Calculated properties

Compound, Space group, measured, Functional, Result
rhombohedral Sc2CS, "R-3m, no. 166", -, DFT-HSE06, "theoretical smallest direct band-gap energy Eg,dir 1.09 eV"
CaLaAlO4, I4mm, -, DFT-HSE06, "theoretical smallest direct band-gap energy Eg,dir 4.97 eV; theoretical electronic band gap Eg with SOC included 4.58 eV; crystallographic density Dx 5.33 g/cm^3; energy relative to competing phases 25 meV per atom"
tetragonal Sc3Ge6N11, "P4bm, no. 100", -, DFT-HSE06, "theoretical smallest direct band-gap energy Eg,dir 3.76 eV; theoretical electronic band gap Eg with SOC included 3.68 eV"
Y6WO12, R-3, Y6WO12 (Fm-3m): density 6000 kg/m³, DFT-HSE06, "theoretical smallest direct band-gap energy Eg,dir 4.77 eV; crystallographic density Dx 5.92 g/cm^3; energy relative to competing phases -14 meV per atom"